We ran r2SCAN+U on F7MoTl4 [C2/m] and found that its nearest neighbours (Mo–F) is 2.05 Å and its nearest neighbours (Tl–F) is 2.38 Å.
We ran r²SCAN on O12PaPu6 [R-3] and found that its nearest neighbours (Pa–O) is 2.19 Å and its nearest neighbours (Pu–O) is 2.29 Å.
We ran r²SCAN on AlLuPt [Pnma] and found that its nearest neighbours (Pt–Al) is 2.57 Å and its nearest neighbours (Lu–Pt) is 2.81 Å.
We ran r²SCAN on ZrAl2Si [I-4m2] and found that its nearest neighbours (Al–Si) is 2.76 Å and its nearest neighbours (Zr–Al) is 2.76 Å.
When BaMg(CO3)2 [R-3] is calculated with r²SCAN, the nearest neighbours (C–O) is 1.28 Å, the nearest neighbours (Mg–O) is 2.06 Å and the nearest neighbours (Ba–O) is 2.82 Å.
We ran r²SCAN on MoNb4SiSn2 [I4/mcm] and found that its nearest neighbours (Mo–Mo) is 2.55 Å, its nearest neighbours (Si–Si) is 2.55 Å, its nearest neighbours (Nb–Si) is 2.68 Å and its nearest neighbours (Mo–Sn) is 2.77 Å.
When NiPd [Pmma] is calculated with r²SCAN, the nearest neighbours (Ni–Pd) is 2.56 Å.
When In9S17Sn4 [Pbam] is calculated with r²SCAN, the nearest neighbours (In–S) is 2.53 Å and the nearest neighbours (Sn–S) is 2.70 Å.
We ran r²SCAN on Cu4Ge4Y3 [Immm] and found that its nearest neighbours (Cu–Ge) is 2.47 Å and its nearest neighbours (Y–Ge) is 2.93 Å.
When SnY [Cmcm] is calculated with r²SCAN, the nearest neighbours (Sn–Sn) is 2.97 Å and the nearest neighbours (Y–Sn) is 3.11 Å.
When AuCl6HRb2 [I4/mmm] is calculated with r2SCAN+rVV10, the nearest neighbours (H–Cl) is 1.56 Å, the nearest neighbours (Au–Cl) is 2.30 Å and the nearest neighbours (Rb–Cl) is 3.53 Å.
We ran r²SCAN on AsCaO6Pd [P312] and found that its nearest neighbours (As–O) is 1.83 Å, its nearest neighbours (Pd–O) is 1.97 Å and its nearest neighbours (Ca–O) is 2.36 Å.
When Ga2Ir2LaSr [P-3m1] is calculated with r²SCAN, the nearest neighbours (Ir–Ga) is 2.48 Å, the nearest neighbours (La–Ir) is 3.16 Å and the nearest neighbours (Sr–Ga) is 3.32 Å.
We ran r²SCAN on AlFe8Ti3 [R3m] and found that its nearest neighbours (Fe–Fe) is 2.39 Å, its nearest neighbours (Ti–Fe) is 2.78 Å and its nearest neighbours (Fe–Al) is 2.81 Å.
We ran r2SCAN+rVV10 on CeK4Te8Y3 [R-3m] and found that its nearest neighbours (Y–Te) is 3.10 Å, its nearest neighbours (Ce–Te) is 3.18 Å and its nearest neighbours (K–Te) is 3.44 Å.
When CdHf2TeO8 [Cmmm] is calculated with r²SCAN, the nearest neighbours (Te–O) is 1.91 Å, the nearest neighbours (Hf–O) is 2.02 Å and the nearest neighbours (Cd–O) is 2.16 Å.
We ran r²SCAN on Ag8In2Sn [C2/m] and found that its nearest neighbours (Ag–In) is 2.87 Å, its nearest neighbours (Ag–Ag) is 2.91 Å and its nearest neighbours (Ag–Sn) is 2.93 Å.
We ran r²SCAN on AsMnMo [F-43m] and found that its nearest neighbours (Mn–As) is 2.43 Å and its nearest neighbours (Mo–Mn) is 2.43 Å.
When AgPd3Sr2 [P6_3/mmc] is calculated with r²SCAN, the nearest neighbours (Pd–Ag) is 2.81 Å, the nearest neighbours (Pd–Pd) is 2.81 Å and the nearest neighbours (Sr–Pd) is 3.28 Å.
We ran r2SCAN+rVV10 on Cl6I2PaTl3 [C2/m] and found that its nearest neighbours (Pa–Cl) is 2.53 Å, its nearest neighbours (Tl–Cl) is 3.19 Å and its nearest neighbours (Tl–I) is 3.37 Å.
We ran r²SCAN on Al6Pd5Sr3 [Pmmn] and found that its nearest neighbours (Pd–Al) is 2.50 Å and its nearest neighbours (Sr–Pd) is 3.16 Å.
We ran r²SCAN on CdPd5Se [P4/mmm] and found that its nearest neighbours (Pd–Se) is 2.53 Å, its nearest neighbours (Pd–Cd) is 2.84 Å and its nearest neighbours (Pd–Pd) is 2.84 Å.
We ran r²SCAN on AsGaLaNi2 [P4/nmm] and found that its nearest neighbours (Ni–As) is 2.36 Å, its nearest neighbours (Ni–Ga) is 2.44 Å and its nearest neighbours (La–As) is 3.15 Å.
When C2HAgN4O2 [P2_1/c] is calculated with r2SCAN+rVV10, the nearest neighbours (C–H) is 1.08 Å, the nearest neighbours (O–N) is 1.23 Å, the nearest neighbours (C–N) is 1.33 Å and the nearest neighbours (Ag–N) is 2.23 Å.
When Fr2SnTeSe2 [C2/m] is calculated with r2SCAN+rVV10, the nearest neighbours (Sn–Se) is 2.47 Å, the nearest neighbours (Sn–Te) is 2.69 Å and the nearest neighbours (Fr–Se) is 3.56 Å.
We ran r2SCAN+U+rVV10 on I5MnRbSr [C2/c] and found that its nearest neighbours (Mn–I) is 2.71 Å, its nearest neighbours (Sr–I) is 3.14 Å and its nearest neighbours (Rb–I) is 3.56 Å.
When CoCuNi3 [R3m] is calculated with r²SCAN, the nearest neighbours (Co–Ni) is 2.46 Å, the nearest neighbours (Cu–Cu) is 2.46 Å and the nearest neighbours (Ni–Ni) is 2.46 Å.
When KLiSe4Y2 [Cmcm] is calculated with r2SCAN+rVV10, the nearest neighbours (Li–Se) is 2.46 Å, the nearest neighbours (Y–Se) is 2.84 Å and the nearest neighbours (K–Se) is 3.22 Å.
We ran r²SCAN on AlB2Ta5 [I4/mcm] and found that its nearest neighbours (B–B) is 2.11 Å, its nearest neighbours (Ta–B) is 2.42 Å and its nearest neighbours (Ta–Al) is 2.69 Å.
We ran r²SCAN on CaGePd [P-62m] and found that its nearest neighbours (Pd–Ge) is 2.68 Å and its nearest neighbours (Ca–Pd) is 2.91 Å.
When Al2CrO5 [C2/c] is calculated with r2SCAN+U, the nearest neighbours (Al–O) is 1.81 Å and the nearest neighbours (Cr–O) is 1.85 Å.
When CrMoO4 [I4_1md] is calculated with r2SCAN+U, the nearest neighbours (Mo–O) is 1.91 Å and the nearest neighbours (Cr–O) is 1.97 Å.